Simulation summary

Crystal & Space group & System & Functional & Remark & Result & experiment \\
\hline
ordered Si$_{0.25}$Ge$_{1.75}$Mo & Pm, monoclinic & +1% biaxial strain in (001), no Poisson relaxation & PBE & - & density of states within about 0.4 eV of the Fermi energy 0.153 states/eV per atom; energy relative to the unstrained structure 3.619 meV per atom; average of the two in-plane principal stresses (tension taken as positive) 3.619 GPa & - \\
La$_2$CoNiS$_6$ & R$\bar{3}$, rhombohedral & - & PBE & - & formation energy from the elements -1.14 eV per atom & - \\
InGaMgO4 & R3m & - & PBEsol & - & calculated band gap E$_g$ 2.06 eV & - \\
ScNiO$_3$ & R3, rhombohedral & fixed GaNiO$_3$ cell & PBEsol & doubtful: the cells may be in different spin or electronic states, so their differences needn't come from the stated change & magnetic moment 0.20 μB/atom & - \\
HgBr & I4/mmm & - & HSE06 & - & calculated band gap E$_g$ 2.76 eV & - \\
SnCl4 & P2/c & - & r2SCAN & doubtful: it includes the strain energy of another functional's geometry & formation energy from the elements -1.08 eV per atom & - \\
MnO$_2$ & P4$_2$nm, tetragonal & - & PBE & - & unit cell dimension a 4.440 Å; unit-cell parameter c 2.868 Å; ρ 5.107 g/cm^3; mean distance to the closest neighbouring atom 1.869 Å & MnO2 (pyrolusite, rutile type, P42/mnm): density 5.234 g/cm³ (298 K, X-ray density) \\
Pb$_5$Zr$_3$Ti$_2$O$_{15}$ & R3m, rhombohedral & - & rSCAN & doubtful: it includes the strain energy of another functional's geometry & formation energy from the elements -2.70 eV per atom & - \\
ordered CdSe$_{0.5}$Te$_{0.5}$ & R3m, rhombohedral & - & r2SCAN & - & bulk modulus 45 GPa & - \\
V$_2$B$_3$ & Cmcm, orthorhombic & applied [001]–[010] shear of +4.5% & PBE & - & mean distance to the closest neighbouring atom 1.932 Å; min. V–1NN distance 2.210 Å; distance from V to its farthest first-shell neighbor 2.361 Å & - \\
Pb2ZrTiO6 & P4/mmm & - & r2SCAN & - & ρ 8.110 g/cm^3; mean distance to the closest neighbouring atom 2.159 Å; unit cell dimension a 5.710 Å; unit-cell parameter c 4.079 Å; mean distance d$_{avg}$ of the 12 nearest atoms from the Pb site 2.865 Å & - \\
MgSiN$_2$ & R$\bar{3}$m, rhombohedral & - & MACE-MPA-0 (machine-learned potential) & - & relative total energy (Pna21 phase taken as zero) 287.9 meV per atom & - \\
ordered Si$_{0.5}$Ge$_{0.5}$ & Fm$\bar{3}$m, cubic & fixed SiSn cell & r2SCAN & doubtful & average band velocity magnitude at E$_F$ 13.40 10⁵ m/s & - \\
Cs$_2$AgAlF$_6$ & Fm$\bar{3}$m, cubic & - & HSE06@PBE & - & calculated lowest direct bandgap 5.626 eV & - \\
cementite-type Pd$_3$P & - & ε_[010] = +1.6%, uniaxial & PBEsol & - & density of states within about 0.4 eV of the Fermi energy 0.386 states/eV per atom; energy relative to the unstrained structure 1.361 meV per atom; uniaxial stress (tension positive) 2.027 GPa & - \\
PbSnO$_2$ & P4mm, tetragonal & ε_[001] = +1%, uniaxial & PBE+D3 & - & electron effective mass 0.29 m₀ & - \\